DFT results

| crystal | space group | case | method | calculated band gap [eV] | experiment |
|---|---|---|---|---|---|
| rhombohedral indium | R-3m | (10-10) surface, film thickness 9.3 Å | DFT-PBE | 0.00 | bulk In (phase not stated): band gap 0 eV (a metal, no gap) |